Simulation summary

We ran r2SCAN on B7ClO13Zn3 (space group R3c, rhombohedral) and found that its average volume per atom is 9.2 Å³/atom.
When GaNiSi (space group P4/nmm, tetragonal) is calculated with r2SCAN, the wavelength of the dip in R(λ) is 580 nm and the reflectance R(λ_dip) is 32 %.
When As2K3NdS8 (space group C2/c, monoclinic) is calculated with r2SCAN+rVV10 shifted to the HSE06 gap, the n(0) is 2.11, the high-frequency dielectric constant ε_∞ is 4.46, the index of refraction at 589 nm is 2.20, the Δn (long-wavelength limit) is 0.092, the Δn(589 nm) is 0.123 and the Abbe number (ν_d) is 15.
We ran r2SCAN on La2MgNi2 (space group Immm, orthorhombic) and found that its wavelength of the dip in R(λ) is 560 nm and its reflectance R(λ_dip) is 55 %.
When SSb2Te3Y6 (space group C2/m, monoclinic) is calculated with r2SCAN+rVV10, the Y 4d orbital occupancy per atom is 2.1, the E_F-referenced center of mass of the occupied Y 4d partial DOS is -3.36 eV, the Sb 5s orbital occupancy per atom is 1.5, the E_F-referenced center of mass of the occupied Sb 5s partial DOS is -10.07 eV, the Sb 5p orbital occupancy per atom is 3.9 and the E_F-referenced center of mass of the occupied Sb 5p partial DOS is -3.12 eV.
When C24H16Cl4Hg2N6 (space group P-1, triclinic) is calculated with HSE06, the computed VBM–CBM gap is 3.11 eV.
When GeS5Sc7 (space group Cmcm, orthorhombic) is calculated with r2SCAN, the Sc 3d orbital occupancy per atom is 2.0, the E_F-referenced center of mass of the occupied Sc 3d partial DOS is -2.90 eV, the Ge 4s orbital occupancy per atom is 1.4, the E_F-referenced center of mass of the occupied Ge 4s partial DOS is -8.74 eV, the Ge 4p orbital occupancy per atom is 3.5 and the E_F-referenced center of mass of the occupied Ge 4p partial DOS is -2.43 eV.
We ran r2SCAN on KCN4HO5 (space group Cc, monoclinic) and found that its K 3p orbital occupancy per atom is 6.0, its occupied K 3p band center relative to the valence band maximum is -10.83 eV, its C 2p orbital occupancy per atom is 1.7, its occupied C 2p band center relative to the valence band maximum is -6.23 eV, its N 2p orbital occupancy per atom is 2.6 and its occupied N 2p band center relative to the valence band maximum is -5.16 eV.
We ran r2SCAN on IrY2Zn (space group P21/m, monoclinic) and found that its Y-4d N(E_F) per eV per Y atom is 0.95, its Ir-5d N(E_F) per eV per Ir atom is 0.26 and its Zn-3d N(E_F) per eV per Zn atom is 0.009.
In the lab, GaSb (F-43m) shows a hole mass of 0.06 m_e (smallest effective mass). We ran r2SCAN+rVV10 on GaSb (space group R-3m) and found that its in-plane (ab) hole effective mass is 0.29 m_0 and its hole effective mass along the c axis is 0.14 m_0.
When Dy2Ge2In (space group P4/mbm, tetragonal) is calculated with r2SCAN, the rigidity modulus is 36.2 GPa, the E is 93.8 GPa, the lateral contraction ratio ν is 0.29, the ρ_calc is 8.63 g/cm3, the bulk modulus B is 75.0 GPa and the universal elastic anisotropy index is 0.81.
We ran r2SCAN+rVV10 shifted to the HSE06 gap on BiLaS3 (space group P21/m, monoclinic) and found that its refractive index n at 6° from [100] (λ = 589 nm) is 3.37, its index of refraction at 589 nm almost perpendicular to the ab-plane is 3.49 and its real part of the refractive index for E ∥ b at 589 nm is 3.52.
We ran r2SCAN+rVV10 on C9H7Cl2NO (space group P-1, triclinic) and found that its N 2p orbital occupancy per atom is 3.3, its occupied N 2p band center relative to the valence band maximum is -7.08 eV, its Cl 3p orbital occupancy per atom is 5.4 and its occupied Cl 3p band center relative to the valence band maximum is -2.04 eV.
When BiSe2 (space group C2/m, monoclinic) is calculated with r2SCAN+rVV10 shifted to the HSE06 gap, the refractive index (589 nm, 33° from c) is 4.12, the refractive index n at 50° from [100] (λ = 589 nm) is 4.38 and the real part of the refractive index for E ∥ b at 589 nm is 4.59.
When C18H17NO (space group P-1, triclinic) is calculated with r2SCAN+rVV10 shifted to the HSE06 gap, the n(0) is 1.80, the high-frequency dielectric constant ε_∞ is 3.23, the index of refraction at 589 nm is 1.84, the Δn (long-wavelength limit) is 0.196, the Δn(589 nm) is 0.224 and the Abbe number (ν_d) is 22.
We ran r2SCAN on GaMg5Sn (space group P4/mmm, tetragonal) and found that its R(450 nm) is 76 %, its R(550 nm) is 69 %, its R(633 nm) is 67 % and its R(650 nm) is 66 %.
When HgS4SiTl2 (space group I-42m, tetragonal) is calculated with r2SCAN+rVV10, the average volume per atom is 24.2 Å³/atom.
We ran r2SCAN on LiNpS4Sc (space group Imma, orthorhombic) and found that its abs(m_spin) on Np (SOC) is 2.78 μB.
When Rb2PdSb2 (space group Cmcm) is calculated with r2SCAN+rVV10, the convex hull distance ΔE_hull is 0.0 meV per atom, the E_coh per atom is 2.91 eV/atom, the ρ_calc is 4.99 g/cm3 and the DFT+SOC formation energy is -0.574 eV/atom.
We ran r2SCAN on GaSi3Sr2 (space group Pmm2, orthorhombic) and found that its V_zz at the Ga nucleus is -0.29 ×10²¹ V/m², its quadrupole asymmetry parameter for gallium is 0.98, its magnitude of the Ga quadrupole coupling constant is 1.21 MHz and its highest ν_NQR(Ga) is 0.693 MHz.
When C2Mn5 (space group C2/c, monoclinic) is calculated with r2SCAN, the real relative permittivity (n² − k²) at 633 nm is 2.8 and the imaginary part of the dielectric function at 633 nm is 22.
We ran r2SCAN on PbPd2Tm2 (space group P4/mbm, tetragonal) and found that its bulk elastic modulus is 96 GPa.
We ran r2SCAN on Al2Mg2Po5 (space group P-3m1, trigonal) and found that its r²SCAN energy gap without spin-orbit interaction is 0.13 eV.
When RuY8Zn2 (space group C2/m, monoclinic) is calculated with r2SCAN, the bulk elastic modulus is 55 GPa.